{"compound": "Sn6SbTe3S2", "space_group": "C2/m, monoclinic", "method": "r²SCAN+rVV10", "Fermi-level density of states [per eV per atom]": 0.33}
{"compound": "C2H3K2O5P", "space_group": "P2_1/c, monoclinic", "method": "r²SCAN+rVV10", "elastic constant C46 [GPa]": 5.4}